First-principles data

- wurtzite AlN (P6₃mc), lithium-on-aluminum substitution, charge state -2, free-carrier scattering neglected, directionally averaged: HSE06 (partly with r2SCAN force constants) + T-matrix and Boltzmann transport (remark: the same calculation in r2SCAN missed its lab check on dopants that give free carriers; the defect's scattering is probably a little low) lattice thermal conductivity at 300 K (1e17 defects/cm³) 340 W/(m K), lattice thermal conductivity at 300 K (1e18 defects/cm³) 338 W/(m K), lattice thermal conductivity at 300 K (1e19 defects/cm³) 319 W/(m K), lattice thermal conductivity at 300 K (1e20 defects/cm³) 220 W/(m K), lattice thermal conductivity at 300 K (1e21 defects/cm³) 86.0 W/(m K)
- AlOs (Pm-3m), boron interstitial, B₂H₆/H₂ atmosphere at 1 bar per gas, in the absence of compound formation: RPBE on rescaled r2SCAN geometries (remark: not checked against measurements) log10 of the solubility in B atoms per host atom (100 °C) -7.5
- reaction Ir(O₂CH)₂(g) → Ir(O₂CH)(g) + O₂CH(g): CCSD(T)//ωB97X-D3(BJ) (remark: not checked against measurements; a ground state's spin is unsure) bond dissociation energy at 0 K 5.23 eV
- TiCl₄ on an unpassivated rutile TiO₂(110) surface, coverage 0.87 per nm², reacted: split into TiCl2 (on O) and 2 × Cl (on Ti), 2 Ti-Cl bonds opened: ωB97M-V//r2SCAN+rVV10 (remark: not checked against measurements; depends on the slab's thickness; other products may be lower) reactive adsorption energy from the gas (negative if exothermic) -2.22 eV
- the gas-phase dissociation CBrI3⁻ → CBrI2⁻ + I: ωB97M-V//ωB97X-D3(BJ) (remark: not checked against measurements) dissociation energy at 0 K 1.14 eV
- Σ11 (113)[1-10] symmetric tilt grain boundary of CaF2-structured CoSi₂ with substitutional Zn on Si sites, solute coverage 2.13 atoms/nm²: r2SCAN + Landauer transport (remark: this method missed its lab check on pure metals' clean boundaries; may not be converged) specific resistance added to the clean boundary's -0.66 fΩ m², specific resistance 1.33 fΩ m², mean electron reflection probability 51.6 %, Landauer conductance per area 0.3882 ×10¹⁵ S/m²
- Ir₃YB₂ (P6/mmm), r2SCAN-relaxed structure: r2SCAN with spin–orbit coupling product ρλ of resistivity and mean free path (constant mean free path, along a) 27.0 ×10⁻¹⁶ Ω m², product ρλ of resistivity and mean free path (constant mean free path, along c) 9.38 ×10⁻¹⁶ Ω m², product ρλ of resistivity and mean free path (constant mean free path, from the conductivity's mean over directions) 16.6 ×10⁻¹⁶ Ω m²
- c-Si, substitutional molybdenum impurity, charge q = 0, 2S = 2, n_def = 1×10²⁰ cm⁻³: r2SCAN + T-matrix and Boltzmann transport (remark: this method missed its lab check; leaves out scattering by the defect's spin or reorientation) lattice thermal conductivity at 200 K 102 W/(m K), lattice thermal conductivity at 400 K 57.4 W/(m K), lattice thermal conductivity at 600 K 41.0 W/(m K)
- amorphous HfO₂ with a surface OH density of 6.7 nm⁻², O atom (bonded to C, and to Hf of the surface) of intact adsorbed CF3COOH, surface coverage 0.84 nm⁻²: PBEsol ΔSCF on r2SCAN+rVV10 geometries (remark: not checked against measurements; one small patch, and a learned potential made the glass; at best metastable, as a reacted form is lower; a bond of the surface opens) core-level O 1s binding-energy shift (relative to O bonded to C in gaseous CF3COOH) -3.49 eV
- TaN (P-6m2), WC-type structure, in shear on (11-22) along [-1-123], other stresses relaxed: DFT (PBEsol) true shear stress (at 21% shear strain) 63.5 GPa, true shear stress (at 24.5% shear strain) 70.7 GPa, true shear stress (at 28% shear strain) 73.3 GPa, true shear stress (at 29.8% shear strain) 72.3 GPa, true shear stress (at 31.5% shear strain) 68.3 GPa
- SiH₂(ads) on Ir(111): RPBE//rev-vdW-DF2 (remark: the same calculation in rev-vdW-DF2 missed its lab check) formation energy (against SiH4(g) and H2(g)) -1.22 eV
- Ag₃Pt (Pm-3m), (111) single crystal, transport along [10-1], fully diffuse surface scattering (p = 0): r2SCAN + a Boltzmann size-effect model (remark: not checked against measurements; its bulk resistivity comes from a calculation that missed its lab check) thin-film resistivity at 295 K (5 nm thick) 12.6 μΩ cm, thin-film resistivity at 295 K (10 nm thick) 7.78 μΩ cm, thin-film resistivity at 295 K (20 nm thick) 5.24 μΩ cm
- gas-phase dissociative electron attachment e⁻ + GeH3(OiPr) → GeH3⁻ + OiPr: B2GP-PLYP-D3(BJ)//ωB97X-D3(BJ) (remark: not checked against measurements) thermochemical threshold energy at 0 K 2.30 eV
- a-InGaZnO₄ at a low density of 4.75 g/cm³, O atom (bonded to 2 In and 1 Zn at 1.96 to 2.08 Å), sample 5, generated by quenching, no defect introduced: r2SCAN meta-GGA (remark: such values missed their lab check; a learned potential made the glass) quadrupole coupling C_Q of ¹⁷O 4.31 MHz, field-gradient asymmetry η 0.57
- gas-phase dissociative ionization e⁻ + InF3(NHMe2) → InF2(NHMe2) + F⁺ + 2 e⁻: B2GP-PLYP-D3(BJ)//ωB97X-D3(BJ) (remark: not checked against measurements) thermochemical threshold energy at 0 K 22.18 eV
- [Si(C₂O₄)₂(H₂O)₂] = [Si(C₂O₄)₂(OH)(H₂O)]⁻ + H⁺ in aqueous solution, ligand, in any protonation state: oxalate: ωB97M-V/C-PCM//B3LYP-D4 with no outer waters and a literature proton hydration energy (remark: the same calculation in ωB97M-V/SMD missed its lab check) pKa at 25 °C -12.3
- Mo/Si-terminated tetragonal MoSi₂(110) with one Mo atom at 0.1 Å depth replaced by I, I moves off-site on relaxation: rev-vdW-DF2 (remark: this method missed its lab check on pure metals; metastable, as the impurity lies lower away from the site) substitution energy (I taken from gaseous HI minus ½ H2, Mo returned to solid Mo) 0.10 eV, segregation energy (from the like site 4.6 Å deep, negative if this site is favored) -7.48 eV
- beta-Si3N4 (P63/m), Re on Si's site, net spin 1 μB at charge 0 and 0 μB at charge -1: HSE06 hybrid DFT transition level above valence band (0/-1) 3.46 eV, transition level below conduction band (0/-1) 2.30 eV
- In-Ga-Zn oxide (amorphous, 4:1:1 metal atomic ratio), In atom (bonded to 6 O; 3.95 Å from the defect) at interstitial H (charge -1; as H on metal; nearest metals In at 1.8 Å, Zn at 2.1 Å, In at 2.6 Å, Zn at 2.8 Å and In at 3.0 Å): LAK on r2SCAN geometries (remark: such values missed their lab check, which had only other elements; a learned potential made the glass; usually not the lowest form at this charge) quadrupole coupling C_Q of ¹¹⁵In 155 MHz
- CHCHCHCHCHCC* → CCHCHCHCHCC* + H* on Mo(110): r2SCAN+rVV10//rev-vdW-DF2 (remark: the same calculation in rev-vdW-DF2 missed its lab check) activation barrier from the adsorbed reactant 0.53 eV
- VC (Fm-3m), H at a vacancy trap on the C sublattice, H neighboring 6 V, incl. C vacancy formation, μ_H from H₂(g), μ_C from pure C: PBEsol on rescaled r2SCAN geometries (remark: not checked against measurements; run without spin, though r2SCAN would give the crystal moments) solution energy (without zero-point energy) -0.85 eV, solution energy (with zero-point energy from r2SCAN) -0.85 eV
- In-Ga-Zn oxide (amorphous, 1:2:1 metal atomic ratio), O atom (bonded to 1 In and 2 Ga; 3.95 Å from the defect) at an O vacancy holding two H (charge +2; as one H on metal and a hydroxyl; the missing O was bonded to 2 In, 1 Ga and 1 Zn; nearest metals Zn at 2.0 Å, Ga at 2.1 Å, In at 2.5 Å, In at 2.9 Å and Ga at 3.2 Å): HSE06 on r2SCAN geometries (remark: such values missed their lab check; a learned potential made the glass) quadrupole coupling C_Q of ¹⁷O 5.02 MHz
- Ir₃Y₂Si₅ (Ibam), structure optimized with r2SCAN, axes chosen so that b > a > c: r2SCAN + Boltzmann transport with a constant mean free path (remark: this method missed its lab check; the bands' parts of the mean Hall coefficient nearly cancel, so unequal scattering could change even its sign) apparent carrier density from the size of the mean Hall coefficient at 295 K 6.07 ×10²² cm⁻³, Hall mobility at 295 K per nm of mean free path 0.350 cm²/(V s)
- Al₃Cu₂ (P-3m1), Al excess of 0.2 at.%: r2SCAN + transition-state theory with r2SCAN vibrations (remark: this method missed its lab check on diffusion in compounds; a lower path may exist) Arrhenius activation energy at 300 °C of the net-transport (not tracer) diffusivity of whole formula units (along c) 1.48 eV, log10 of the net-transport (not tracer) diffusivity of whole formula units in cm²/s at 100 °C (along c) -21.5, log10 of the net-transport (not tracer) diffusivity of whole formula units in cm²/s at 300 °C (along c) -14.7, log10 of the net-transport (not tracer) diffusivity of whole formula units in cm²/s at 400 °C (along c) -12.7, prefactor of the net-transport (not tracer) diffusivity of whole formula units (along c) 0.02 cm²/s, activation volume of the net-transport (not tracer) diffusivity of whole formula units (along c) 1.06 atomic volumes
- gas-phase dissociation MgEtCl → MgEt + Cl: ωB97M-V//ωB97X-D3(BJ) (remark: not checked against measurements) bond dissociation energy at 0 K 4.93 eV
- CH₃OH/Rh(111) with 1.9 acac nm⁻² preadsorbed, 1.57 nm² cell, acac: acetylacetonate: rev-vdW-DF2 (remark: this method missed its lab check on clean surfaces) adsorption energy (negative if bound) -0.95 eV
- aqueous conversion of [Mn(NH2OH)(H2O)5]²⁺ (octahedral, sextet, ligand bound by 1 O on N, protonated at amine N) to [Mn(NH2OH)(H2O)6]²⁺ (capped trigonal prismatic, sextet, ligand bound by 1 amine N, protonated at O on N), balanced by liquid water; ligand, in any protonation state: hydroxylamine: ωB97M-V/SMD//B3LYP-D4 with no outer waters (remark: not checked against measurements) standard Gibbs energy change at 25 °C 10.4 kJ/mol
- zirconium-alloyed rutile TiO₂ containing 1 Zr in place of Ti per 8 formula units, coherent (101) epilayer on RuO₂ substrate, SG P1, ideal rutile crystal axes, single domain, 0 K, const. strain: DFT-LDA (remark: the same calculation in r2SCAN+rVV10 missed its lab check; functionals disagree on whether it's polar; for one orientation of the dopants; the cell is polar, so this may be a frozen ferroelectric's response; undoped rutile TiO2 comes out much too soft) permittivity between fields of ±1 MV/cm (normal to the film) 235, polarization induced by 1 MV/cm (normal to the film, in the stiffer sense) 18.54 μC/cm², energy density stored at 1 MV/cm (normal to the film, in the stiffer sense) 7.17 J/cm³
- W(110) (clean surface), reaction Si(OH)(OtBu)3 → Si(OH)(OtBu)2* + OtBu* (Si(OH)(OtBu)3 = tris(tert-butoxy)(hydroxy)silane), 1.13 nm² surface unit cell, gas-phase pressure of 10 Pa: transition-state theory on optB88-vdW//r2SCAN+rVV10 (remark: r2SCAN+rVV10 missed its lab check on sticking probabilities; crowded by its periodic images; the adsorbed molecule has a nearly broken bond; with estimated vibrations) Arrhenius activation energy of the reaction from the adsorbed state (250 °C) 0.05 eV, log10 of the rate constant of the reaction from the adsorbed state in s⁻¹ (250 °C) 12.3
- dissociation of adsorbed HCOOH into adsorbed HCOO and H on Ru(0001) with 1.3 preadsorbed ethylbenzene molecules per nm², 1.59 nm² cell, PhEt: ethylbenzene: optB88-vdW//rev-vdW-DF2 (remark: not checked against measurements) reaction energy (each species adsorbed separately) -1.23 eV
- hexagonal close-packed Zn: RPBE + Boltzmann transport electron mean free path at 295 K, as ρλ over the phonon-limited resistivity (along a) 13.6 nm, electron mean free path at 295 K, as ρλ over the phonon-limited resistivity (along c) 8.72 nm, current-weighted electron mean free path at 295 K (along a) 13.5 nm, current-weighted electron mean free path at 295 K (along c) 10.6 nm
- amorphous Ga₂O₃ (a-Ga₂O₃), O atom (bonded to 3 Ga at 1.88 to 1.90 Å) (the highest in coupling of 3 such), sample 1, generated by quenching, no defect introduced: r2SCAN meta-GGA (remark: such values missed their lab check; a learned potential made the glass) quadrupole coupling C_Q of ¹⁷O 6.12 MHz, field-gradient asymmetry η 0.55